[PET-OMAD-S (machine-learned potential)] Nb6W [C2/m]: enthalpy of formation = -0.01 eV per atom
[BEEF-vdW] orthorhombic NbW3Mo8 [Cmmm] (remark: doubtful: it includes the strain energy of another functional's geometry): enthalpy of formation = -0.03 eV per atom
[PET-OMAD-S (machine-learned potential)] tetragonal Ti5ZnSb2 [I4/mcm]: enthalpy of formation = -0.49 eV per atom
[PET-OMat-S (machine-learned potential)] BaMgAuZn [R3m]: enthalpy of formation = -0.43 eV per atom
[r²SCAN+SOC] Ta5Nb [R-3m]: enthalpy of formation = 0.10 eV per atom
[SCAN+rVV10] tetragonal CoPtCu2 [I-4m2] (remark: doubtful: it includes the strain energy of another functional's geometry): enthalpy of formation = -0.05 eV per atom
[r²SCAN+SOC] cubic TiTaMoRh [F-43m]: enthalpy of formation = -0.51 eV per atom
[HSE06] tetragonal Rb2CuAuCl6 [I4/mmm]: enthalpy of formation = -1.15 eV per atom
[PET-OMat-S+D3(BJ) (machine-learned potential)] RuAlGa [Fdd2]: enthalpy of formation = -0.56 eV per atom
[HSE06] KTlSe2 [I4/mcm]: enthalpy of formation = -0.74 eV per atom
[r²SCAN+SOC] Ba3MgAg2 [P4/mmm] (remark: doubtful: it includes the strain energy of another functional's geometry): enthalpy of formation = -0.16 eV per atom
[rVV10] TeAsI [P21/m]: enthalpy of formation = -0.30 eV per atom
[HSE06+D3(BJ)] rhombohedral Ta3CSe3 [R-3], 2D form, 1 layer thick (remark: doubtful: it includes the strain energy of another functional's geometry): enthalpy of formation = -0.71 eV per atom
[LDA] tetragonal La2InGe2 [P4/mbm] (remark: doubtful: it includes the strain energy of another functional's geometry): enthalpy of formation = -0.80 eV per atom
[PET-MAD-S 1.6 (machine-learned potential)] tetragonal LaRhGa [P4/nmm]: enthalpy of formation = -0.83 eV per atom
[r2SCAN] HfGe2 [P6222]: enthalpy of formation = -0.42 eV per atom
[PBEsol] rhombohedral LaNi2In [R-3m]: enthalpy of formation = -0.37 eV per atom
[r2SCAN] Y2InSn2 [P4/mbm]: enthalpy of formation = -0.67 eV per atom
[rVV10] orthorhombic CaHfBr6 [Pmma]: enthalpy of formation = -1.79 eV per atom
[PBEsol] monoclinic ZrTaC [C2/m]: enthalpy of formation = -0.62 eV per atom
[OFR2] tetragonal CaY2Cu [P4/mmm] (remark: doubtful: it includes the strain energy of another functional's geometry): enthalpy of formation = -0.04 eV per atom
[TPSS] Ba2CaAlGaP4 [Cm] (remark: doubtful: it includes the strain energy of another functional's geometry): enthalpy of formation = -1.01 eV per atom
[r2SCAN] monoclinic Ca2Sn2TeSeO12 [C2]: enthalpy of formation = -1.86 eV per atom
[rVV10] rhombohedral SrMgBiI [R-3m], 2D form, 1 layer thick: enthalpy of formation = -1.10 eV per atom
[rVV10] monoclinic SrCaSCl2 [P2/m]: enthalpy of formation = -2.52 eV per atom
[LAK] orthorhombic MgHN [Ama2] (remark: doubtful: it includes the strain energy of another functional's geometry): enthalpy of formation = -0.76 eV per atom
[PBEsol] monoclinic BaTa2Se3S3 [Cm]: enthalpy of formation = -1.01 eV per atom
[MS2] PbSnTe2 [R3m] (remark: doubtful: it includes the strain energy of another functional's geometry): enthalpy of formation = -0.26 eV per atom
[LDA] orthorhombic Ca4AuAgN2 [Amm2] (remark: doubtful: it includes the strain energy of another functional's geometry): enthalpy of formation = -1.03 eV per atom
[r2SCAN] tetragonal ordered Sr1.5Ca0.5Zn [P4mm]: enthalpy of formation = -0.13 eV per atom
[PET-MAD-S 1.6 (machine-learned potential)] La6PS5 [C2/m]: enthalpy of formation = -2.37 eV per atom
[SevenNet-l3i5+D3(BJ) (machine-learned potential)] tetragonal Rb2MgCl2I2 [I4/mmm]: enthalpy of formation = -1.87 eV per atom